First-principles data

Crystal, Symmetry, Functional, Remark, Energy of mixing from BaS and BaTe in the Fm-3m structure [meV/atom]
ordered BaTe0.25S0.75, Pm-3m, PBEsol0, doubtful: it includes the strain energy of another functional's geometry, 77.33